amorphous In-Ga-O with In:Ga = 1:2, O atom (bonded to 2 In and 1 Ga; 3.06 Å from the defect) at interstitial H (charge -1; as H on metal; nearest metals Ga at 1.5 Å, Ga at 2.2 Å, Ga at 2.8 Å, Ga at 3.1 Å and Ga at 3.7 Å)
functional: DFT-r2SCAN
remark: not checked against measurements; a learned potential made the glass; usually not the lowest form at this charge; includes a lasting rearrangement of the glass; without the cell's charged background, about 0.2 eV higher per unit of positive charge; with the core hole its sign may differ
initial-state O 1s binding-energy shift (relative to its element's mean in the defect-free film): -0.77 eV
initial-state O 1s binding-energy shift (relative to the same atom without the defect): -0.48 eV

amorphous multicomponent oxide with In, Ga and Zn cations in a mole ratio of 1:3:6, O atom (bonded to 2 Ga and 1 Zn; 3.16 Å from the defect) at an O vacancy (charge +2; the missing O was bonded to 1 In, 1 Ga and 1 Zn; nearest metals Ga at 2.3 Å, Zn at 2.4 Å, In at 2.5 Å, Ga at 2.7 Å and Zn at 3.2 Å)
functional: DFT-r2SCAN
remark: not checked against measurements; a learned potential made the glass; without the cell's charged background, about 0.2 eV higher per unit of positive charge; with the core hole its sign may differ
initial-state O 1s binding-energy shift (relative to its element's mean in the defect-free film): 0.05 eV
initial-state O 1s binding-energy shift (relative to the same atom without the defect): -0.02 eV